Ca4NPSe in Cmcm by MACE-MPA-0 (machine-learned potential) => atomic volume 22.9 Å^3/atom
CuRuHfMg in F-43m, cubic by hybrid DFT (HSE06) => atomic volume 16.0 Å^3/atom
AlNiO3 in R-3, rhombohedral by PET-OMat-S (machine-learned potential) => atomic volume 9.3 Å^3/atom
TeSe3O in P1, triclinic by r2SCAN50 => atomic volume 28.2 Å^3/atom
GaZnAgSr in R3m, rhombohedral by hybrid DFT (HSE06) => atomic volume 24.5 Å^3/atom
InAlSe3 in C2/m, at 1.5 GPa by vdW-DF-cx => atomic volume 25.5 Å^3/atom
CuAcOTe in P4/nmm, tetragonal, +2% biaxial strain parallel to (001) by DFT (r2SCAN) => atomic volume 22.1 Å^3/atom
MnMgC2O6 in R-3 by hybrid DFT (HSE06) => atomic volume 9.8 Å^3/atom